Computed values

At the level of a collision-limit estimate on PBE0-D3(BJ), the gas-phase reaction Re(SiH3)(CO)5 → Re(CO)5 + SiH3 (remark: not checked against measurements) shows a log₁₀ of the upper-bound high-pressure-limit rate coefficient in s⁻¹ at 200 °C of -12.2, a log₁₀ of the upper-bound high-pressure-limit rate coefficient in s⁻¹ at 300 °C of -6.9 and a log₁₀ of the upper-bound high-pressure-limit rate coefficient in s⁻¹ at 400 °C of -3.1.
At the r²SCAN+rVV10 level, the reaction O-H* + Si2Cl6 → O-Si(SiCl3)Cl2* + HCl (first ligand exchange; SiCl3 = trichlorosilyl) on Si<sub>0.5</sub>Ge<sub>0.5</sub>(100) with Si–OH and Ge–H on each Si–Ge dimer, placed on alternate sides of the dimer row (1.22 nm² cell) (remark: not checked against measurements; one random arrangement of the alloy) shows an E<sub>ads</sub> of the unreacted molecule (negative = bound) of -0.57 eV, an overall reaction energy, from separated reactants to separated products of -0.61 eV, a reaction energy for the lowest-energy site found, between separated reactants and separated products of -0.69 eV, an E(adsorbed products) − E(separated reactants), before desorption of -0.88 eV and a product desorption energy of 0.28 eV.
At the r²SCAN+rVV10 level, a single Zn adatom on monolayer h-BN shows a shortest distance to an N atom at the most stable adsorption site of 3.39 angstrom, a perpendicular height over the clean surface's highest atom, in the most favorable site of 3.22 angstrom, a Bader partial charge at the energetically preferred site of 0.02 e and an absolute value of the Hirshfeld-projected spin moment on the adatom, most stable site of 0.00 Bohr magnetons.
According to optB88-vdW//rev-vdW-DF2, the reaction Ti(CH3)2* → Ti(CH3)* + CH3* on Si-terminated C49-TiSi2(021) (axes a < c < b) (remark: the same calculation in rev-vdW-DF2 missed its lab check; a bond is so stretched that an adsorbate may be little more than its pieces) has an activation energy (E<sub>a</sub>) relative to the adsorbed reactant state of 0.01 eV.
At the ωB97M-V//ωB97X-D3(BJ) level, the gas-phase reaction Ru(C2H5)Cp(CO)2 + SiH(CH<sub>3</sub>)<sub>3</sub> → RuHCp(CO)2 + Si(CH<sub>2</sub>CH<sub>3</sub>)(CH<sub>3</sub>)<sub>3</sub> shows a quantum tunnelling correction factor at 100 °C from the Eckart model for the highest transition state of 1, a quantum tunnelling correction factor at 200 °C from the Eckart model for the highest transition state of 1, a quantum tunnelling correction factor at 300 °C from the Eckart model for the highest transition state of 1 and a quantum tunnelling correction factor at 400 °C from the Eckart model for the highest transition state of 1.
According to r²SCAN ΔSCF, an O atom (bonded to 1 Si at 1.86 Å and 3 W at 2.09 to 2.31 Å; bonded to the added Si; 1.4 Å outside the electrode's outer plane) at Si on Hf's site (2.8 Å into the monoclinic HfO2(010) from the electrode's outer plane) in a stack of monoclinic HfO<sub>2</sub>(010) with tungsten(110) top and bottom electrodes (remark: atoms' shifts narrowly missed their lab check; one small model of the interface; includes a wider rearrangement of the stack; atoms move off their sites; the shift's zero is unsure by a few tenths of an eV) has an O 1s core-level binding-energy shift ΔE<sub>B</sub> from the mean peak position 3 to 5.5 Å from the metal in monoclinic HfO<sub>2</sub>(010) with the defect absent of 0.24 eV.
At the LAK on r²SCAN geometries level, an O atom (bonded to 1 In, 1 Ga and 1 Zn; 3.39 Å from the defect) at interstitial H (charge -1; as a hydroxyl; nearest metals Ga at 2.4 Å, In at 2.4 Å, Ga at 2.5 Å, Zn at 2.6 Å and Ga at 2.7 Å) in amorphous mixed oxide of indium, gallium and zinc in the atomic proportions 1:4:1 (remark: such values missed their lab check; a learned potential made the glass; metals trap two of the electrons, and in HSE06 such forms are almost never as stable as charge +1) shows a ¹⁷O quadrupole coupling constant (C_Q) of 4.48 MHz.
According to TASK on r²SCAN geometries, MgZnO2 (Pmc21) with Sn on 6.25% of the Zn sites (1.3×10²¹ cm⁻³) (ordered alloy, periodic array of neutral dopants, at the undoped r2SCAN lattice, no spin-orbit coupling) (remark: not checked against measurements) has a conduction electron group velocity as a fraction of the undoped band's at the filling level for one electron per dopant atom, corrected for folding by the dopant superlattice of 0.86, a spectral weight of the unfolded conduction band at the hypothetical E<sub>F</sub> for n = N<sub>dopant</sub> of 72 %, a tin admixture in the conduction band at the level reached if each dopant gave one electron of 7.3 % and a conduction-band character from the original atom on the dopant site before substitution, at the one-electron-per-dopant Fermi level of 2.1 %.
According to r²SCAN+rVV10, ZrCp(NMe2)3 adsorbed on α-cristobalite SiO2(101) with 4.9 F per nm² (coverage 0.61 per nm², intact) (remark: not checked against measurements; at best metastable, as a reacted form is lower in r2SCAN+rVV10) has an adsorption energy, defined as E(adsorbate/surface) − E(surface) − E(free adsorbate) of -0.65 eV.
According to LAK with a full core hole on r²SCAN geometries, an O atom (neighbours Zn at 1.88 Å (which has 4 O), Zn at 2.01 Å (5 O), In at 2.12 Å (6 O); 2.95 Å from the defect) at an O vacancy (charge +2; the missing O was bonded to 2 In and 1 Zn; nearest metals In at 2.1 Å, Zn at 2.4 Å, In at 3.0 Å, Zn at 3.0 Å and In at 3.2 Å) in amorphous In-Zn oxide (In:Zn = 2:1) (remark: such values missed their lab check; a learned potential made the glass; includes a lasting rearrangement of the glass) has an O K-edge XAS onset shift vs. the same atom in the defect-free structure of -0.48 eV and a change in oxygen K-edge X-ray absorption centroid energy from that of the same atom without the defect of 0.04 eV.
According to optB88-vdW//rev-vdW-DF2, the reaction Rh(EtCp)(cod)* + O* → Rh(cyclo[C(CHCH3)CHCHCHCH])(cod)* + OH* on Rh(211) precovered with 7.9 O per nm² (1.78 nm² cell, cod: 1,5-cyclooctadiene) (remark: the same calculation in rev-vdW-DF2 missed its lab check on clean surfaces' barriers; the layer rearranges into a higher form than its reference, and a lower one may exist) has an energy barrier measured from the isolated adsorbed reactants of 1.48 eV.
At the TASK level, gallium substituting for hafnium near the interface of amorphous HfO<sub>2</sub> on amorphous In<sub>3</sub>GaZn<sub>2</sub>O<sub>8</sub> (1.2 Å into the amorphous HfO2 from interface 2, at a site bonded to 6 O) (remark: one site in one model; shallow levels aren't counted) shows a stable charge state at the VBM of amorphous In<sub>3</sub>GaZn<sub>2</sub>O<sub>8</sub> of 1 e and a charge state of lowest formation energy at the conduction band minimum of amorphous In<sub>3</sub>GaZn<sub>2</sub>O<sub>8</sub> of -1 e.
At the rev-vdW-DF2 level, the band of the antisymmetric Hf-O stretch of OH bonded to two Hf (mixed with the antisymmetric Hf-O stretch of O bonded to two Hf and Mo; 2 modes per cell) at the reacting site before the step O-H* + O-MoO2Cl* → (O)2MoO2* + HCl (earlier: MoO2Cl2 binds at O-H and loses Cl as HCl) on hydroxylated (001) face of monoclinic-phase HfO<sub>2</sub> with bridge-bonded OH at an areal density of 7.6 nm⁻² (1.1 nm² cell) (remark: not checked against measurements; less sure, as it couples to atoms that were held) shows an IR intensity per cell with the field normal to the surface of 5.9 km/mol.
According to RPBE//rev-vdW-DF2, Co(CH<sub>2</sub>CHCH<sub>2</sub>)(CO)<sub>3</sub>(ads) on (Co,Si)-terminated CoSi(100) with I preadsorbed at 5.1 nm⁻² (1.56 nm² cell) (remark: the same calculation in rev-vdW-DF2 missed its lab check on clean surfaces) has an energy of adsorption (negative = exothermic) of 0.18 eV.
According to r2SCAN, Se replacing O in ordered Hf<sub>0.5</sub>Zr<sub>0.5</sub>O<sub>2</sub> (#4) (an ordered alloy, on the 2a site with 2 Zr + 1 Hf + 1 O neighbours at a mean 2.21 Å) has a Q<sub>Bader</sub>(Se), q = +4 of 0.81 e, a Q<sub>Bader</sub>(Se), q = +2 of -0.07 e and a Q<sub>Bader</sub>(Se), q = 0 of -1.00 e.
At the r²SCAN+rVV10 level, a C atom (bonded to 2 C and N) of intact adsorbed aniline on amorphous Ta<sub>2</sub>O<sub>5</sub> surface with OH at an areal density of 4.7 nm⁻² (coverage 0.79 per nm²) (remark: one small patch, and a learned potential made the glass; the surface is metastable, as it has a lower form) shows a carbon–carbon bond length of 1.39 angstrom, an internuclear distance of the carbon-nitrogen bond of 1.43 angstrom and a z coordinate relative to the highest non-hydrogen atom of the slab without adsorbate of -0.9 angstrom.
According to detailed balance with unit sticking on rev-vdW-DF2, MeCpH adsorbed on Hf/N-terminated HfN(100) (MeCpH: 1-methylcyclopentadiene) (remark: this method missed its lab check on binding energies) has a log10 of the rate constant for desorption in s⁻¹ at 200 °C of 0.7, a log10 of the rate constant for desorption in s⁻¹ at 300 °C of 3.8 and a log10 of the rate constant for desorption in s⁻¹ at 400 °C of 5.9.
According to r²SCAN+rVV10 with HSE06 band edges, Cu replacing Ge in ordered GeSe<sub>0.25</sub>S<sub>0.75</sub> (#2) (an ordered alloy, on the 2i site with 2 S + 1 Se neighbours at a mean 2.48 Å) (remark: such peaks were too low in GaN; this method missed its lab check on levels) has a luminescence band maximum for radiative capture of a hole by the defect with charge -3 of 0.83 eV.
At the r²SCAN on HSE06 geometries level, Ru on Al's site in wurtzite AlN (P63mc) (charge 0, spin 1/2, about C1 symmetry, nucleus: Al with 4 N at 1.88 to 1.90 Å, 3.13 Å from the atom with the most spin) shows a ²⁷Al C<sub>Q</sub> of -1.68 MHz and a spin-up minus spin-down electron count in the atom's Voronoi cell of 0.003 electrons.
At the G0W0@ωB97X-D3(BJ)//ωB97X-D3(BJ) level, gaseous InH(OiPr) (name: hydrido(isopropoxo)indium) (remark: not checked against measurements) shows an electron binding energy of occupied level 13, numbered downward from the highest with degenerate levels taken together of 18.9 eV, an electron binding energy of occupied level 14, numbered downward from the highest with degenerate levels taken together of 22.4 eV, an electron binding energy of occupied level 15, numbered downward from the highest with degenerate levels taken together of 23.8 eV, an electron binding energy of occupied level 16, numbered downward from the highest with degenerate levels taken together of 24.6 eV, an electron binding energy of occupied level 17, numbered downward from the highest with degenerate levels taken together of 24.7 eV and an electron binding energy of occupied level 18, numbered downward from the highest with degenerate levels taken together of 24.7 eV.
According to HISS, N on O's site near the interface of amorphous Al2O3 on amorphous InGaZn4O7 (6.4 Å into the amorphous InGaZn4O7 from interface 1, at a site bonded to 1 Ga + 1 In + 2 Zn, Fermi level at the VBM of amorphous InGaZn4O7, against N2 molecules and O2 molecules) (remark: one site in one model; includes a wider rearrangement of the stack; not converged with the cell's size; not checked against measurements) has a formation energy (q = +4) of -2.99 eV and a formation energy (q = +3) of -1.34 eV.
According to LAK on r²SCAN geometries, an In atom (bonded to 6 O; 3.50 Å from the defect) at an O vacancy with one H 3.2 Å away (charge -1; as H on metal; the missing O was bonded to 2 In, 1 Ga and 1 Zn; the metals nearest to the vacant site are Ga at 1.5 Å, In at 1.9 Å, In at 2.1 Å, Ga at 3.7 Å and In at 3.8 Å) in amorphous mixed oxide of indium, gallium and zinc in the atomic proportions 4:1:1 (remark: such values missed their lab check, which had only other elements; a learned potential made the glass; it may ionize in a larger cell; metals trap two of the electrons, and in HSE06 such forms are almost never as stable as charge +1; includes a lasting rearrangement of the glass) has a C_Q (e²qQ/h) of ¹¹⁵In of -161 MHz.
According to r2SCAN, RuSi (Pm-3m) (in tension along [211], other stresses relaxed) (remark: past the first instability in r2SCAN) has a volume strain ε<sub>V</sub> in tension at ε = 7.5% of 3.1 %, a volume strain ε<sub>V</sub> in tension at ε = 10% of 4.3 %, a volume strain ε<sub>V</sub> in tension at ε = 12.5% of 5.4 %, a volume strain ε<sub>V</sub> in tension at ε = 15% of 6.5 %, a volume strain ε<sub>V</sub> in tension at ε = 17.5% of 7.7 % and a volume strain ε<sub>V</sub> in tension at ε = 20% of 8.8 %.
According to rev-vdW-DF2, an ordered monolayer of the amine C4H11N (R-NH2 → RNH2*, R = butyl) on pristine Ir(111) (remark: this kind of calculation missed its lab check) has a most stable coverage by energy per molecule (among 3.93, 4.49 and 5.24) of 3.93 molecules/nm².
According to r2SCAN, Pt in an interstitial position in 4H-SiC (4H polytype, charge 0) has a net Bader charge of one carbon atom located 2.0 Å from the center of the defect, for the lower-valued of 2 kinds of site there of -2.31 e, a Bader charge on a single C atom at 2.0 Å from the defect centre, the higher of 2 distinct values there of -2.24 e, a Bader charge on a single Si atom at 2.1 Å from the defect centre of 2.54 e, a Bader charge on a single C atom at 2.2 Å from the defect centre of -2.48 e, a net Bader charge of one silicon atom located 2.3 Å from the center of the defect, for the lower-valued of 2 kinds of site there of 2.64 e and a Bader charge on a single Si atom at 2.3 Å from the defect centre, the higher of 2 distinct values there of 2.71 e.
At the B2GP-PLYP-D3(BJ)//ωB97X-D3(BJ) level, the gas-phase ion-pair formation e⁻ + NbCl5(SMe2) → NbCl5⁻ + Me2S⁺ + e⁻ (remark: not checked against measurements) shows a 0 K thermochemical threshold energy of 6.44 eV.
According to r2SCAN, oxygen interstitial defect in amorphous In-Ga-Zn oxide of metal composition In:Ga:Zn = 2:1:2 (at a site where it rests at charge 0 as a peroxide ion, with O bonded to Ga at 1.88 Å, In at 2.24 Å, and O bonded to In at 2.19 Å, In at 2.24 Å) (remark: a learned potential made the glass; not checked against measurements, and a related check on crystals missed; the RPA puts such levels lower in energy; one site in one model; includes a lasting rearrangement of the glass) has a (0/2-) thermodynamic transition level below the conduction band edge of 0.71 eV.
At the PBEsol level, Cu-for-Rh substitution at the coincidence-site-lattice interface of RhAl(110) with O-terminated α-quartz SiO<sub>2</sub>(0001) (one solute atom per 1.25 nm², matched at 10:6 surface cells, rotated by 0°, SiO2 strained by 0.9% and -1.1%) (remark: the same calculation in r2SCAN missed its lab check; an idealized interface, with no sites tried inside the SiO2; the partner has distorted; the conductor would break within itself first; the fracture surfaces are metastable; the bare oxygen-rich face may have a lower form) shows a change in Griffith work of interfacial separation per solute atom (Rice-Wang, negative if embrittling), solute on the RhAl fracture surface of 0.39 eV.
At the r²SCAN+rVV10//rev-vdW-DF2 level, SiH3SiH2 adsorbed on Si-terminated IrSi(011) (axes b < a < c) precovered with 4.4 PF3 per nm² (1.57 nm² cell) (remark: the same calculation in rev-vdW-DF2 missed its lab check on clean surfaces; the surface itself rearranges; a bond is so stretched that an adsorbate may be little more than its pieces; an adsorbate has partly split) shows a change in E<sub>ads</sub> with respect to the pristine surface (positive = less strongly bound) of 1.49 eV.
According to RPBE//r²SCAN+rVV10, the removal of one surface atom as GeCl4(g) on Ge(111), with one H on each top Ge atom, after replacing 7.2 H per nm² by Cl (1.25 nm² cell) (remark: not checked against measurements; an upper bound) has an energy required for removal at the least strongly held site found, any ligands being taken from the surface of 2.55 eV.
At the HISS level, substitutional N on an O site with added H near the amorphous SiO<sub>2</sub>/amorphous InGaZnO<sub>4</sub> interface (6.5 Å into the amorphous InGaZnO4 from interface 1) (remark: one site in one model; shallow levels aren't counted; the passivant doesn't stay bonded at the defect; includes a wider rearrangement of the stack; a more oxidized form may be more stable) shows a stable charge state at the VBM of amorphous InGaZnO<sub>4</sub> of 6 e and a charge state of lowest formation energy at the conduction band minimum of amorphous InGaZnO<sub>4</sub> of 0.00 e.
At the r²SCAN+rVV10 on rev-vdW-DF2 geometries level, an ordered monolayer of the carboxylic acid C12H22O2 (R-COOH → RCOO* + ½ H2, R = undec-10-enyl) on bare RuAl(110) (3.99 molecules per nm², 1 per cell) (remark: this kind of calculation missed its lab check; r2SCAN+rVV10's magnetism here may be an artefact; such changes were mostly too negative) shows a WF shift vs. uncoated substrate of -1.20 eV.